AuLaTe2 (space group Pc, no. 7) by r2SCAN -> formation energy from the elements -1.09 eV per atom
Al5YAs5Se (space group P1, no. 1) by r2SCAN -> formation energy from the elements -0.56 eV per atom
LaYAl2O6 (space group P4/mmm) by mBEEF -> formation energy from the elements -3.56 eV per atom
PdRu3Sc4 (space group Cmmm, no. 65) by LDA (remark: doubtful: it includes the strain energy of another functional's geometry) -> formation energy from the elements -0.71 eV per atom
Pd2Se (space group P63/mmc) by PET-MAD-S 1.6 (machine-learned potential) -> formation energy from the elements -0.17 eV per atom
NdAs2O4Cl (space group P4/mmm, no. 123) by BEEF-vdW -> formation energy from the elements -1.71 eV per atom
Si20H46N2O2Zn2 (space group P-1, no. 2) by r²SCAN+D3(BJ) -> formation energy from the elements -0.11 eV per atom
Y4La (space group R-3m, no. 166) by rVV10 (remark: doubtful: it includes the strain energy of another functional's geometry) -> formation energy from the elements 0.03 eV per atom
Cu2SrO3 (space group Cmmm, no. 65) by LDA (remark: doubtful: it includes the strain energy of another functional's geometry) -> formation energy from the elements -1.60 eV per atom
FeCuCaP2 (space group I-4m2, no. 119) by vdW-DF2 (remark: not the ground state; doubtful: it relaxed to a cell whose proportions differ from the given one's by over 8%) -> formation energy from the elements -0.53 eV per atom
Rh5Cr (space group P4/mmm, no. 123) by r²SCAN+rVV10 (remark: doubtful: it includes the strain energy of another functional's geometry) -> formation energy from the elements 0.01 eV per atom
CoGaF6 (space group R-3, no. 148) by PBEsol -> formation energy from the elements -2.14 eV per atom
Cs4Ge2Cl4IBr3 (space group Amm2, no. 38) by HSE06 (remark: doubtful: it includes the strain energy of another functional's geometry) -> formation energy from the elements -1.48 eV per atom
SnNiLa2 (space group Pnma, no. 62) by LDA (remark: doubtful: it includes the strain energy of another functional's geometry) -> formation energy from the elements -0.58 eV per atom
AgMoSr2O6 (space group C2/m, no. 12) by LDA (remark: doubtful: it includes the strain energy of another functional's geometry) -> formation energy from the elements -2.36 eV per atom
Sn2CdSe3 (space group I4/mmm, no. 139) by PET-OMat-S (machine-learned potential) -> formation energy from the elements -0.45 eV per atom